formula	symmetry	functional	frequency of the lowest Γ-point optical mode (negative values denote imaginary frequencies) [cm-1]
B2NP	P-6m2	r²SCAN+D3(BJ)	-204.9
cubic Ti3InN4	Pm-3m	DFT (PBE)	125.4